First-principles data

- Sr2TaNb4O9 [#123]: r2SCAN+rVV10 optical transmission window width above the lowest-energy plasmon 0.00 eV, width of the hyperbolic energy window 0.49 eV, chroma in the L*a*b* color space 21, lightness L* 67, CIELAB a* -12, b* 17